Calculated properties

When ferroelectric lithium tantalate (R3c) is calculated with PBE, the calculated band-gap energy is 3.70 eV. Experiment gives it a band gap of 4.7 eV.

We ran LDA+SOC on a 2D form of ordered WS$_{1.5}$Te$_{0.5}$ (Pmc2$_{1}$) (2 layers) (remark: doubtful) and found that its VBM depth below vacuum is 4.13 eV.

When quartz (silica) (P3$_{1}$21) is calculated with HSEsol, the calculated band-gap energy is 7.49 eV. Measurements on it find a band gap of 9.0 eV (quartz, approximate).

When a sheet of delta-GaSe (P63mc) (1 layer) is calculated with PBE+D4, the formation energy is -0.49 eV/atom.

When the (110) surface of MoC (F-43m) (11.5 Å film) is calculated with PBEsol, the work function Φ is 4.92 eV. Measurements on MoC (phase not stated) find a work function of 3.8 eV.

We ran PBEsol on a (010)-oriented Si$_{2}$CGe surface (Cm) (8.5 Å film) (remark: doubtful: the gap is so narrow that the bands may be crossed or inverted) and found that its calculated band-gap energy is 0.07 eV.

We ran PBE+D3(BJ) on Ge$_{2}$CO$_{2}$ (I$\bar{4}$m2) and found that its Hill-averaged shear modulus G$_{H}$ is 51.02 GPa, its aggregate Young's modulus Y (VRH) is 121.7 GPa, its C$_{11}$ is 318.5 GPa, its C$_{12}$ is 4.97 GPa and its C$_{13}$ is 33.28 GPa.

We ran r²SCAN on bcc Fe (Im-3m) and found that its K$_{0}$ is 177 GPa. In the lab, it shows a bulk modulus of 168.3 GPa (300 K).

When the (001) surface of SrZnO2 (Pnma) (16.9 Å film) is calculated with PBEsol, the EA is 3.37 eV.

When ordered Sn$_{0.5}$Si$_{0.5}$O$_{2}$ (Cmmm) (under -1.5% of biaxial strain in the (010) plane ({110} on the underlying tetragonal axes)) is calculated with HSE06@PBE, the calculated largest spacing between adjacent energy levels near the Fermi level is 4.448 eV and the calculated E$_{gap}$ (HOMO-LUMO) is 4.448 eV.

We ran PET-OMat-S+D3(BJ) (machine-learned potential) on Sn$_{3}$SSe$_{5}$ (R3) and found that its Hill-averaged shear modulus G$_{H}$ is 18.99 GPa, its aggregate Young's modulus Y (VRH) is 48.85 GPa, its C$_{11}$ is 110.6 GPa, its C$_{12}$ is 37.47 GPa, its C$_{13}$ is 19.10 GPa and its C$_{33}$ is 34.25 GPa.

When Sc6Al3InN10 (Pm) is calculated with PBEsol, the mean interatomic distance between indium and its 6 nearest neighbouring atoms is 2.245 angstrom and the mean interatomic distance between aluminum and its 6 nearest neighbouring atoms is 2.122 angstrom.

We ran PBE on a (11$\bar{2}$0)-oriented MgIn$_{2}$TiN$_{4}$ surface (P$\bar{6}$m2) (7.0 Å film) (remark: doubtful: it includes the strain energy of another functional's geometry) and found that its surface formation energy is 1.20 J/m2.

We ran r2SCAN+D3(BJ) on a neutral Se vacancy (next to 3 Ti) in TiSnS2Se2 (P3m1) (24-atom cell) and found that its total spin magnetic moment of the cell is 1.997 Bohr magnetons and its highest spin moment of any atom is 0.590 Bohr magnetons.

We ran PBEsol on a (110)-oriented AlCu surface (P4/mmm) (10.0 Å film) and found that its surface formation energy is 1.20 J/m2.

We ran PBE on the (100) surface of ZrTiSi2 (Pmn21) (3.7 Å film) and found that its average DOS within approximately ±0.2 eV of the Fermi level is 0.741 states/eV per atom.

We ran r2SCAN+D3(BJ)-ATM on a neutral Se vacancy defect (Vac$_{Se}$) (site 5 of 5) in ordered GaSe$_{0.625}$S$_{0.375}$ (P3m1) (48-atom cell) and found that its calculated largest spacing between adjacent energy levels near the Fermi level is 0.767 eV and its calculated E$_{gap}$ (HOMO-LUMO) is 0.767 eV.

We ran BLYP on the (100) surface of Co2NiSi6 (Immm) (7.6 Å film) and found that its average DOS within approximately ±0.2 eV of the Fermi level is 0.542 states/eV per atom.

When a Sc substitutional on Zr (Sc$_{Zr}$) (site 1 of 2) in HfZr$_{2}$TiSi$_{4}$ (Pm) (1 in 8) is calculated with r²SCAN (remark: doubtful: it includes the strain energy of another functional's geometry), the ΔE$_{sub}$ is 0.28 eV.

We ran MACE-MPA-0 (machine-learned potential) on the (0001) face of CO$_{2}$ (carbon dioxide) (P3$_{1}$21) (6.1 Å film) and found that its surface formation energy is -1.02 J/m2.

When the (001) surface of NaLaO2 (I41/amd) (14.2 Å film) is calculated with LDA, the VBM depth below vacuum is 3.52 eV.

When a Fe substitutional on Ni (Fe$_{Ni}$) in ilmenite nickel titanate (12.5% Fe) is calculated with HSE06 (remark: not the ground state), the calculated E$_{gap}$ (HOMO-LUMO) is 1.922 eV, the total spin magnetic moment of the cell is 18 Bohr magnetons and the highest spin moment of any atom is 3.671 Bohr magnetons.

We ran HSE06 on a (001)-oriented α-Sr$_{2}$VO$_{4}$ surface (I4/mmm) (6.3 Å film) and found that its total magnetic moment per atom is 0.14 μB per atom.

We ran PET-OMat-S (machine-learned potential) on a (001)-oriented Cu$_{5}$Zn$_{2}$ surface (C2/m) (17.5 Å film) and found that its surface formation energy is 1.54 J/m2.